Simulation summary

Within PET-OMAD-S (machine-learned potential), HfZr2TiSi8 (Amm2) is found to have a bulk modulus of 129 GPa.
GeRu2SiY (I4mm, No. 107) was studied in PBEsol, where its bulk modulus equals 156 GPa.
Within PET-OMat-S (machine-learned potential), AuCa5Zn4 (P4/mmm, No. 123) is found to have a bulk modulus of 34 GPa.
Within PET-OMAD-S (machine-learned potential), ordered Cd0.2Zn0.8S (Imm2, No. 44) is found to have a bulk modulus of 72 GPa.
NbSe2H (R3m) was studied in rVV10, where its bulk modulus equals 53 GPa.
Within PBEsol, CoFeMnPd (P4mm, No. 99) is found to have a bulk modulus of 192 GPa.
O4PbZr (I41/a, No. 88) was studied in PBEsol, where its bulk modulus equals 171 GPa.
AsCaP2 (P-1, No. 2) was studied in PBEsol, where its bulk modulus equals 55 GPa.
Within MEAM (force field), MnFeCo4Ni8 (Cm) is found to have a bulk modulus of 200 GPa.
Within MACE-MPA-0 (machine-learned potential), Cu4Ni5Pd3Sn4 (Pmmm, No. 47) is found to have a bulk modulus of 138 GPa.
Within MACE-MPA-0 (machine-learned potential), TiTaNi2Al2Si2 (Pmm2) is found to have a bulk modulus of 151 GPa.
Within r2SCAN, NbSn2 (Fddd) is found to have a bulk modulus of 104 GPa.
Within PET-OMAD-S+D3(BJ) (machine-learned potential), Mg2CaZnO4 (Pmm2) (remark: doubtful: the cell is unstable against strain in DFT) is found to have a bulk modulus of 152 GPa.
ordered Mg3Si1.5Ge0.5 (Amm2, No. 38) was studied in PET-OMAD-S (machine-learned potential), where its bulk modulus equals 57 GPa.
GeRu4Si2Ti (Pmmm, No. 47) was studied in PBEsol, where its bulk modulus equals 257 GPa.
CaPSY (R3m, No. 160) was studied in HISS, where its bulk modulus equals 72 GPa.